According to HSE06, a neutral V(La) center in LaRhGe₂ [No. 63] (32-atom supercell, elemental reference states) (remark: doubtful: it includes the strain energy of another functional's geometry) has a formation energy of 5.1 eV.
According to r²SCAN, a neutral V(P) center (site 6 of 6) in In₃AlNP₃ [No. 8] (48-atom supercell, elemental reference states) has a formation energy of 2.2 eV.
At the MACE-MPA-0 (machine-learned potential) level, a neutral V(W) center (next to 2 Ti and 6 W) in TiW₇ [No. 229] (W-rich environment, 32 atoms per supercell) shows a formation energy of 3.5 eV.
At the PBEsol level, a neutral Mg-on-Sc antisite (site 2 of 2) in MgSc4Ag5 [P4/mmm] (40-atom cell, from the pure elements) shows a formation energy of 0.1 eV.